[RPBE at r2SCAN's lattice] monoclinic HfO2 in P21/c, Sn atom occupying a Hf lattice site paired with the N interstitial, net charge 0, oxygen site of coordination number 3, defect symmetry C1: d(N–O) at the defect = 1.339 Å
[ωB97X-D3(BJ)] gaseous TiCl(OH)2, name: chlorodihydroxotitanium: stockholder (Hirshfeld) charge on Ti = 0.59 e, stockholder (Hirshfeld) charge on Cl = -0.24 e, Hirshfeld q(OH) per ligand = -0.17 e, Hirshfeld spin on Ti = 0.99, Hirshfeld spin on Cl = 0.01, Hirshfeld spin population per hydroxo ligand = 0.00
[DFT-r2SCAN] oxygen interstitial defect in a-In-Zn-O, In/Zn = 1/2 (remark: a learned potential made the glass; not checked against measurements, and a related check on crystals missed): transition energy E(0/-2), standard deviation over sites = 0.23 eV, RMS deviation of E(0/-2) − EV from its site average = 0.20 eV
[rev-vdW-DF2] cyclo[C(CHCH3)CHCHCHCH]* on Ir(211) (remark: this method missed its lab check on binding energies): G_ads (harmonic), 10 Pa, 200 °C = -2.48 eV, G_ads (harmonic), 10 Pa, 300 °C = -2.17 eV, G_ads (harmonic), 10 Pa, 400 °C = -1.86 eV
[transition-state theory on r2SCAN+rVV10] bare Ru(0001) surface, reaction FC6H4NH2 → C6H5FN* + H* (by N-H scission), A = 1.01 nm², P = 10 Pa (remark: this method missed its lab check on sticking probabilities; assumes that the H is carried off; with estimated vibrations): log₁₀ of the net reaction rate per surface site (s⁻¹) at 150 °C, side reactions ignored = 3.6, log₁₀ of the net reaction rate per surface site (s⁻¹) at 250 °C, side reactions ignored = 4.3, log₁₀ of the net reaction rate per surface site (s⁻¹) at 350 °C, side reactions ignored = 4.3, log₁₀ of the net reaction rate per surface site (s⁻¹) at 450 °C, side reactions ignored = 4.3
[LAK with a full core hole on r2SCAN geometries] InGaZnO4 in the amorphous phase, O atom (neighbours Ga at 1.81 Å (which has 4 O), Zn at 1.86 Å (3 O), Zn at 2.03 Å (4 O); 3.14 Å from the defect) at an O vacancy (charge 0; the missing O was bonded to 1 In, 1 Ga and 1 Zn; nearest metals In at 1.6 Å, Ga at 1.7 Å, Zn at 2.2 Å, Zn at 3.0 Å and Ga at 3.6 Å) (remark: such values missed their lab check; a learned potential made the glass): O K-edge XANES onset shift (same atom, with defect minus without) = -0.38 eV, O K-edge absorption centroid shift relative to the same atom without the defect = 0.12 eV
[DFT-r2SCAN] θ-CuAl2, In atom occupying a Cu lattice site (remark: not checked against measurements): defect relaxation volume = 18.0 Å3, slope of the defect formation energy versus biaxial strain in the (001) plane (tensile positive) = -126 meV/%, strain derivative of the defect formation energy under uniaxial tension along [100] = -40 meV/%
[RPBE//rev-vdW-DF2] SiClI2 adsorbate on IrSi(011) with Si termination, indexed with axes b < a < c (remark: the same calculation in rev-vdW-DF2 missed its lab check; some starts fell apart, so it may be short-lived): formation energy referenced to gas-phase HCl, SiH4, HI and H2 = -2.76 eV
[ωB97X-D3(BJ)] gaseous Al(nBu)Cl2⁻, doublet, anion of: butyldichloroaluminium: stockholder (Hirshfeld) charge on Al = 0.10 e, Hirshfeld charge on the butyl ligand = -0.39 e, q_Hirshfeld per Cl atom = -0.36 e, Hirshfeld spin on Al = 0.76, Hirshfeld spin population on the butyl ligand = 0.11, Hirshfeld spin population ρ_spin of each Cl = 0.07
[DFT-r2SCAN] a-In-Ga-O (cation ratio In:Ga = 1:1), O atom (bonded to 1 In and 2 Ga; 2.86 Å from the defect) at an O vacancy holding two H (charge 0; as two H on metals; the missing O was bonded to 1 In and 2 Ga; nearest metals Ga at 1.8 Å, In at 2.1 Å, Ga at 2.9 Å, Ga at 3.0 Å and Ga at 3.3 Å) (remark: not checked against measurements; a learned potential made the glass; includes a lasting rearrangement of the glass; with the core hole its sign may differ): initial-state O 1s core-level binding energy shift relative to the O average in the defect-free film = -0.10 eV, O 1s binding energy shift in the initial-state approximation, relative to the same atom without the defect = -0.18 eV
[B2GP-PLYP-D3(BJ)//ωB97X-D3(BJ)] the gas-phase dissociation HfCp2Cl → HfCp2 + Cl (remark: not checked against measurements; a ground state's spin is unsure): BDE at 0 K = 5.50 eV
[r2SCAN+rVV10] Zn/Ta co-substituted anatase TiO2 with 1 Zn and 2 Ta on the Ti sublattice per 8 f.u., lowest-energy configuration found, relaxed to zero stress, space group Cm (remark: not checked against measurements): maximum displacement d_max of O from its ideal site = 0.21 Å
[ωB97M-V//r2SCAN+rVV10] ZnEt2 adsorbed on bare Cu2O(111), coverage 0.81 per nm², reacted: split into ZnC2H5 (on Cu and O) and C2H5O (with O from the surface, unbound), 1 Zn-C bond opened (remark: not checked against measurements; other products may be lower): reactive chemisorption energy, gas-phase reference (negative = exothermic) = -2.39 eV
[PBEsol ΔSCF on r2SCAN+rVV10 geometries] pristine Rh(111), Cl atom (in Cl3Si; bonded to Si) of reacted SiCl4 (split into Cl3Si (on Rh) and Cl (on Rh)), areal coverage of 1.01 per square nanometer (remark: its lab check passed, but had no case like this; other products may be lower): Cl 2p3/2 core-level binding energy relative to EF (calibrated against one experimental peak) = 199.08 eV
[optB88-vdW//rev-vdW-DF2] the reaction CH3CH2CH2* → CH3CH2CH* + H* on Mo/N-terminated β-Mo2N(001) (remark: the same calculation in rev-vdW-DF2 missed its lab check): ETS − EIS, with the adsorbed reactant as initial state = 0.64 eV
[r2SCAN+rVV10] thiophene adsorbed on Si(100)-(2×1), with one Cl on each dimer atom, undissociated, 0.85 molecules/nm²: shortest nonbonded S···Cl distance between adsorbate S and surface Cl = 3.71 Å
[HSE06//r2SCAN+rVV10] (10-10)-oriented wurtzite ZnO with H adsorbed on its bare surface to an areal density of 6.0 nm⁻², reaction 1/2 H2(g) → H(surface), periodic surface cell, 1.34 nm² in area (remark: not checked against measurements): ΔEr averaged over coverage from 0 to this value = -0.21 eV, average reaction energy from 4.5 per nm² to this coverage = -0.34 eV
[transition-state theory with Eckart tunneling on CCSD(T)//ωB97X-D3(BJ)] the gas-phase ligand exchange Si(CH3)3(N(CH3)2) + AlH3 → SiH(CH3)3 + AlH2(N(CH3)2) (remark: not checked against measurements; overstated, as the saddle lies below the reactants): log10 k at 100 °C (high-pressure limit, k in cm³ molecule⁻¹ s⁻¹) = -13.8, log10 k at 200 °C (high-pressure limit, k in cm³ molecule⁻¹ s⁻¹) = -14.0, log10 k at 300 °C (high-pressure limit, k in cm³ molecule⁻¹ s⁻¹) = -14.1, log10 k at 400 °C (high-pressure limit, k in cm³ molecule⁻¹ s⁻¹) = -14.2
[r2SCAN+rVV10] 2,2,6,6-tetramethyl-3,5-heptanedione (enol) adsorbed on amorphous SiO2 with 4.1 Si-CH3 per nm², undissociated, 0.34 molecules/nm² (remark: one small patch, and a learned potential made the glass; at best metastable, as a reacted form is lower in r2SCAN+rVV10): adsorbate net charge from Bader analysis = 0.00 e, adsorption-induced vacuum level shift = -0.21 eV
[ωB97X-D3(BJ)] reactant complex of the gas-phase oxidative addition Rh(acac) + SiH2Cl2 → Rh(SiH2Cl)(acac)Cl, triplet; acac: acetylacetonate: distance between the Si and Cl atoms whose bond is broken in the reaction = 2.09 Å, Si-Cl MBO (bond broken on reaction) = 1.02, Rh–Si separation for the bond created by the reaction = 2.29 Å, Mayer bond order for the rhodium–silicon bond established in the course of the reaction = 0.73, Rh–Cl separation for the bond created by the reaction = 2.75 Å, Mayer bond order for the rhodium–chlorine bond established in the course of the reaction = 0.24
[a collision-limit estimate on ωB97M(2)//PBE0-D3(BJ)] gas-phase reaction [AlMe2(NEtMe)]2 → 2 AlMe2(NEtMe) (remark: not checked against measurements): log10 k∞ (s⁻¹), upper bound, 200 °C = -3.3, log10 k∞ (s⁻¹), upper bound, 300 °C = 0.9, log10 k∞ (s⁻¹), upper bound, 400 °C = 3.8
[scalar-relativistic CCSD(T)] isolated In⁰–La⁰ atom pair, lowest-energy state found, zero impact parameter, as a function of c.m. collision energy (remark: not checked against measurements): internuclear separation at closest approach for E = 1000 eV = 0.738 Å, internuclear separation at closest approach for E = 3000 eV = 0.532 Å
[LDA on r2SCAN+rVV10 geometries] unsupported (-111) nanosheet comprising 6 cationic layers of m-ZrO2 (P21/c), bare, doped with 1 Al for Zr and 1 interstitial H per 44 Å² cell, dopants in the middle layers (remark: not checked against measurements): solution energy E_sol of Al from corundum and H2O, with release of monoclinic ZrO2 = 0.979 eV per Al, absolute change in vacuum-level offset upon doping = 0.21 eV
[PBEsol on r2SCAN+rVV10 geometries] vacuum-separated ZrO2 (101) slab containing 7 cation planes and constructed from the nonpolar orthorhombic structure (space group Pbcn), Miller indices referred to a 5.0 × 5.6 × 5.2 Å cell, clean surface (remark: not checked against measurements): polymorph energy of the bulk from which the slab was cut, measured from the monoclinic (P21/c) bulk = 159.5 meV per cation